Calculated properties

Q: What does PET-OMAD-S (machine-learned potential) give for a two-dimensional crystal of MoSeTe?
A: The softest optical mode frequency at q = 0 (negative if unstable) is 135.0 cm-1.

Task: estimate the PET-MAD-S 1.6 (machine-learned potential) result for Pt<sub>4</sub>GePb (P-6m2).
Answer: softest optical mode frequency at q = 0 (negative if unstable) -70.14 cm-1

Q: What does r2SCAN+rVV10 give for TiS<sub>2</sub> (titanium disulphide) (P-3m1) (+2.4% biaxial strain in (0001), no Poisson relaxation)?
A: The softest optical mode frequency at q = 0 (negative if unstable) is 130.1 cm-1.

Q: What does PBE give for In<sub>4</sub>GaP<sub>2</sub>Sb<sub>3</sub> (R3m)?
A: The softest optical mode frequency at q = 0 (negative if unstable) is 27.50 cm-1.

Task: estimate the r2SCAN result for ZrN (P63/mmc) (+0.5% uniaxial strain along [0001]).
Answer: softest optical mode frequency at q = 0 (negative if unstable) 172.8 cm-1

Q: What does r2SCAN give for Rb<sub>3</sub>Sb (trirubidium antimonide) (Fm-3m) (external pressure of 2 GPa)?
A: The softest optical mode frequency at q = 0 (negative if unstable) is 59.17 cm-1.

Q: What does PET-OMAD-S (machine-learned potential) give for LiTi<sub>2</sub>N<sub>3</sub> (Cmcm)?
A: The softest optical mode frequency at q = 0 (negative if unstable) is 204.1 cm-1.

Q: What does PBEsol give for BaCaHf2O6 (Amm2)?
A: The softest optical mode frequency at q = 0 (negative if unstable) is -90.43 cm-1, the average high-frequency dielectric constant is 4.542 and the orientationally averaged refractive index in the long-wavelength limit is 2.131.